DFT results

γ-Nb4N3 (I4/mmm, #139); MACE-MPA-0 (machine-learned potential); average volume per atom 12.1 Å^3/atom
W3MoS2Se6 (P3m1), -2% uniaxial strain along [1-100]; GFN1-xTB (tight binding); average volume per atom 18.2 Å^3/atom